First-principles data

CuMgPtSc in F-43m, no. 216, Ga_{Pt}, 1 out of 8 / DFT (PBEsol) (remark: doubtful) / ΔE_sub: 1.0 eV
Br3LiPb in P21/m, no. 11, Ga_{Pb}, 1 out of 6 / DFT (r2SCAN) / ΔE_sub: 1.6 eV
L12 Cu3Pt, Er_{Pt}, 1 out of 8 / DFT (PBEsol) (remark: doubtful) / ΔE_sub: 0.9 eV
C2TiW in Pmm2, no. 25, Ta_{Ti}, 1 out of 8 / r2SCAN+SOC / ΔE_sub: -0.2 eV
TaS2 (tantalum disulfide) in R-3m, no. 166, Pb_{Ta}, 1 out of 8 / HSE06+D3(BJ) / ΔE_sub: 4.6 eV
Cs2Cu2Te4Zr in C222, no. 21, Hf_{Zr}, 1 out of 4 / hybrid DFT (HSE06) / ΔE_sub: 0.2 eV
GaB4P5 in R3m, Sn substituting for Ga, 1 in 4 / DFT (PBEsol) / ΔE_sub: 2.2 eV
Y2GeO5 (yttrium oxyorthogermanate) in C2/c, no. 15, Cu_{Ge}, 1 out of 4 / DFT (PBEsol) / ΔE_sub: 6.3 eV
CrO2F2 in P21/c, Nb substituting for Cr, 1 in 8 / optB88-vdW (remark: doubtful: it includes the strain energy of another functional's geometry) / ΔE_sub: -0.9 eV
C3Hf2Ti in P-3m1, no. 164, P_{C} (site 3 of 4), 1 out of 24 / PET-MAD-S 1.6 (machine-learned potential) / ΔE_sub: 0.6 eV
Cd3Mg2Se2Te3 in Cm, no. 8, Sb_{Te} (site 2 of 3), 1 out of 9 / hybrid DFT (HSE06) (remark: doubtful: it includes the strain energy of another functional's geometry) / ΔE_sub: 2.2 eV
Ga4Al2PAs5 in R3, Ge substituting for P, 1 in 4 / DFT (PBEsol) / ΔE_sub: 1.3 eV
MgN4Nb2Sc in P2/m, no. 10, C_{N} (next to 2 Mg, 3 Nb and 1 Sc), 1 out of 16 / DFT (PBEsol) (remark: doubtful: the cells may differ in a second way, such as a distortion that only some of them made, so their differences needn't come from the stated change) / ΔE_sub: 2.0 eV
Ba2Nb5O9 in P4/mmm, no. 123, Cd_{Nb} (5-fold site), 1 out of 10 / hybrid DFT (HSE06) / ΔE_sub: 3.2 eV
InPd in Pm-3m, no. 221, vanadium incorporated on the In sublattice, 1 out of 16 / DFT (PBEsol) (remark: doubtful) / ΔE_sub: 1.3 eV
SiGe in R3, B substituting for Si (site 3 of 4), 1 in 24 / DFT (PBEsol) (remark: doubtful) / ΔE_sub: 0.6 eV